Calculated properties

At the HSE06 level, Zn2GaO2N (P63mc) shows a calculated energy gap of 2.46 eV.
According to DD-RSH-CAM with spin-orbit coupling, Pb15TiO17 (Pmm2) has a calculated energy gap of 2.21 eV.
According to r²SCANh, ZnWO4 (P2/c) has a calculated energy gap of 4.20 eV.
At the G0W0 with spin-orbit coupling level, Ba5Sb2O2 (Ima2) shows a calculated energy gap of 1.89 eV.
At the TASK level, Hg2BeTe3 (Imm2) shows a calculated energy gap of 0.88 eV.
At the HSE06 level, defect chalcopyrite ZnGa2Se4 (I-4) shows a calculated energy gap of 2.49 eV. Experiment gives it a band gap of 2.2 eV (defect chalcopyrite, 298 K, approximate).
According to HSE06, SrCuSbOSe2 (P21/m) has a calculated energy gap of 1.90 eV.
At the an optimally tuned hybrid level, AlSiCN (P3m1) shows a calculated energy gap of 4.91 eV.
According to r2SCAN, cubic CaTiO3 has a calculated energy gap of 2.33 eV. In experiments on CaTiO3 (Pnma), the band gap is 3.5 eV (powder).
According to r²SCAN+U, LiNiSbO4 (Imma) has a calculated energy gap of 2.15 eV.
According to DD-RSH-CAM, rock-salt MgS (Fm-3m) has a calculated energy gap of 4.45 eV.
According to HSE06, Ag2CdSnSeS3 (Cm) has a calculated energy gap of 1.13 eV.